DFT results

## bare tetragonal SrTiO3(001), TiO2-ended, ordered monolayer of the amine C18H39N (R-NH2 → RNH2*, R = octadecyl), 4.95 molecules per nm², 3 per cell
rev-vdW-DF2 results
remark: not checked against measurements
energy change per molecule on reaction of the gas with the uncoated surface (negative if energy is released): -2.48 eV
monolayer formation energy per unit area from the uncoated surface and the gas (negative if favourable): -12.3 eV/nm²

## α-quartz SiO2(10-10) with 7.6 vicinal silanols per nm², ordered monolayer of the aminosilane C10H17NSi (O-H* + R-SiMe2(NMe2) → O-SiMe2R* + HNMe2, R = phenyl), 2.55 molecules per nm², 2 per cell
rev-vdW-DF2 results
remark: not checked against measurements
energy change per molecule on reaction of the gas with the uncoated surface (negative if energy is released): -0.79 eV
monolayer formation energy per unit area from the uncoated surface and the gas (negative if favourable): -2.0 eV/nm²

## adsorbate-free GaN(10-10), ordered monolayer of the thiol C6H5F9S (R-SH → RS* + H*, R = 1H,1H,2H,2H-perfluorohexyl, H* on a surface anion), 2.03 molecules per nm², 1 per cell
BEEF-vdW on rev-vdW-DF2 geometries results
remark: not checked against measurements
energy change per molecule on reaction of the gas with the uncoated surface (negative if energy is released): -2.99 eV

## adsorbate-free RuAl(110), ordered monolayer of the carboxylic acid C12H24O3 (R-COOH → RCOO* + ½ H2, R = 11-hydroxyundecyl), 3.19 molecules per nm², 2 per cell
r²SCAN+rVV10 on rev-vdW-DF2 geometries results
remark: not checked against measurements; r2SCAN+rVV10's magnetism here may be an artefact
energy change per molecule on reaction of the gas with the uncoated surface (negative if energy is released): -2.26 eV
surface work function prior to functionalisation: 4.81 eV

## bare wurtzite ZnO(10-10), ordered monolayer of the phosphonic acid C11H25O4P (R-PO(OH)2 → RPO3H* + H*, R = 11-hydroxyundecyl, H* on a surface anion), 2.98 molecules per nm², 1 per cell
r²SCAN+rVV10 on rev-vdW-DF2 geometries results
remark: not checked against measurements
energy change per molecule on reaction of the gas with the uncoated surface (negative if energy is released): -4.29 eV

## clean Au(111), ordered monolayer of the phosphonic acid C6H7O3P (R-PO(OH)2 → RPO3* + H2, R = phenyl), 3.92 molecules per nm², 2 per cell
rev-vdW-DF2 results
remark: not checked against measurements; without the herringbone reconstruction
energy change per molecule on reaction of the gas with the uncoated surface (negative if energy is released): 0.87 eV
monolayer formation energy per unit area from the uncoated surface and the gas (negative if favourable): 3.4 eV/nm²
surface work function prior to functionalisation: 5.49 eV

## adsorbate-free TiN(100), ordered monolayer of the alcohol C8H18O (R-OH → RO* + ½ H2, R = octyl), 3.2 molecules per nm², 2 per cell
r²SCAN+rVV10 on rev-vdW-DF2 geometries results
remark: not checked against measurements
energy change per molecule on reaction of the gas with the uncoated surface (negative if energy is released): -2.01 eV
surface work function prior to functionalisation: 2.79 eV

## bare Rh(111), ordered monolayer of the alkyne C14H26 (R-C≡CH → RCC* + ½ H2, R = dodecyl), 4.6 molecules per nm², 2 per cell
rev-vdW-DF2 results
remark: not checked against measurements
energy change per molecule on reaction of the gas with the uncoated surface (negative if energy is released): -2.96 eV
monolayer formation energy per unit area from the uncoated surface and the gas (negative if favourable): -13.6 eV/nm²
surface work function prior to functionalisation: 5.46 eV

## bare Ta(110), ordered monolayer of the thiol C6H5F9S (R-SH → RS* + ½ H2, R = 1H,1H,2H,2H-perfluorohexyl), 3.26 molecules per nm², 1 per cell
BEEF-vdW on rev-vdW-DF2 geometries results
remark: not checked against measurements
energy change per molecule on reaction of the gas with the uncoated surface (negative if energy is released): -3.16 eV
surface work function prior to functionalisation: 4.99 eV

## clean Al(111), ordered monolayer of the alkyne C8H6 (R-C≡CH → RCC* + ½ H2, R = phenyl), 4.84 molecules per nm², 2 per cell
BEEF-vdW on rev-vdW-DF2 geometries results
remark: not checked against measurements; a thicker slab binds a little more weakly
energy change per molecule on reaction of the gas with the uncoated surface (negative if energy is released): -0.70 eV

## clean Pt(111), ordered monolayer of the sulfonic acid C8H18O3S (R-SO3H → RSO3* + ½ H2, R = octyl), 5 molecules per nm², 1 per cell
BEEF-vdW on rev-vdW-DF2 geometries results
remark: not checked against measurements; includes a rearrangement of the surface
energy change per molecule on reaction of the gas with the uncoated surface (negative if energy is released): -0.37 eV

## clean Re(0001), ordered monolayer of the thiol C8H18S (R-SH → RS* + ½ H2, R = octyl), 3.81 molecules per nm², 1 per cell
BEEF-vdW on rev-vdW-DF2 geometries results
remark: not checked against measurements
energy change per molecule on reaction of the gas with the uncoated surface (negative if energy is released): -2.22 eV
surface work function prior to functionalisation: 5.24 eV

## bare θ-TaN(0001), Ta termination, ordered monolayer of the phosphonic acid C6H7O3P (R-PO(OH)2 → RPO3H* + ½ H2, R = phenyl), 3.84 molecules per nm², 2 per cell
rev-vdW-DF2 results
remark: not checked against measurements; the uncoated surface has a lower, rebuilt form; not every molecule is bonded to the surface; a ring has leant over, and binds through its carbons; a proton has passed between the heads, so the equation gives their average form
energy change per molecule on reaction of the gas with the uncoated surface (negative if energy is released): -3.74 eV
monolayer formation energy per unit area from the uncoated surface and the gas (negative if favourable): -14.4 eV/nm²